Computed values

Calculations on Bi substituting for Sn (site 2 of 2) in BeCdSn2As4 (I-4) (1 in 8) with DFT (r2SCAN) yield a unit-cell parameter a of 5.860 Å, a unit-cell edge length c of 11.87 Å, a ⟨dNN⟩ (dopant site, 4-fold coordination) of 2.776 Å and a lattice volume change on a per-atom basis of 1.378 %.
With DFT-PBEsol, we obtain for Ag(Ti) in TiCoGe (P31m, #157) (1 in every 9 substituted) a unit-cell parameter a of 6.102 Å, a unit-cell edge length c of 3.727 Å, a ⟨dNN⟩ (dopant site, 15-fold coordination) of 2.864 Å and a lattice volume change on a per-atom basis of 0.654 %.
Calculations on Tl2InBiBr6 (R3, #146) with DFT-PBEsol yield a unit-cell parameter a of 7.940 Å and a unit-cell edge length c of 20.70 Å.
With hybrid DFT (HSE06), we obtain for R-niobium pentoxide a unit-cell parameter a of 12.83 Å, a lattice parameter b of 3.814 Å and a unit-cell edge length c of 3.977 Å.